Q: What does HISS give for ordered Rb0.5Li0.5Br(100) surface (space group Immm) (6.4-Å-thick slab)?
A: The calculated min. direct gap is 5.239 eV.

Q: What does r2SCAN+SOC give for TlSe-type In0.5Ga0.5Se(100) surface (12.2-Å-thick slab)?
A: The density of electronic states g(E) within roughly 0.2 eV on either side of the Fermi level is 0.166 states/eV per atom.

Task: estimate the r2SCAN+SOC result for the point defect Ca_Sr in SrPd4Ag intermetallic (space group F-43m) (1 in every 4 substituted).
Answer: density of electronic states g(E) within roughly 0.4 eV on either side of the Fermi level 0.568 states/eV per atom

Task: estimate the SCAN+rVV10 result for Sc4TiMnNi6 intermetallic (space group P-3m1).
Answer: net spin moment 0.3 μB/atom

Task: estimate the DFT-PBEsol result for Pd substituting for Si in orthorhombic SiSe2 (space group Ibam) (1 in 16) (remark: doubtful: it includes the strain energy of another functional's geometry).
Answer: substitution energy E_sub 2.3 eV

Task: estimate the DFT-r2SCAN result for the neutral point defect O_i in BaCoO6SrW (space group F-43m) (40-atom host supercell) (remark: not the ground state).
Answer: density of electronic states g(E) within roughly 0.4 eV on either side of the Fermi level 0.037 states/eV per atom, spin polarisation near the Fermi level -99.67 %, net spin magnetisation per cell 12 Bohr magnetons and largest on-site spin moment 2.663 Bohr magnetons

Q: What does DFT-HSE06 give for MnFe2Pd4Ni5 intermetallic (space group P4/mmm)?
A: The enthalpy of formation is -0.3 eV/atom.

Q: What does HSE12s give for ordered W0.75Mo0.25(100) surface (space group I4/mmm) (4.5-Å-thick slab) (remark: doubtful)?
A: The density of electronic states g(E) within roughly 0.2 eV on either side of the Fermi level is 0.728 states/eV per atom.